Computed values

With r2SCAN+rVV10, we obtain for Bi2As in C2/m an E<sub>form</sub> of 0.0 eV atom⁻¹. Calculations on AlCd<sub>2</sub>AsS<sub>2</sub> in R3m with r2SCAN+rVV10 yield an E<sub>form</sub> of -0.7 eV atom⁻¹. With r2SCAN, we obtain for Gd<sub>2</sub>La<sub>6</sub>O<sub>11</sub> in P6<sub>3</sub>/mmc a total magnetic moment per atom of 0.0 μ_B/atom. With r2SCAN+rVV10, we obtain for Y<sub>2</sub>GeTe<sub>4</sub> in P1 a mass density of 5.55 g/cm³, a formation energy ΔE<sub>cp</sub> relative to the most competing phases of 21 meV per atom and an energy of cohesion of 4.45 eV atom⁻¹.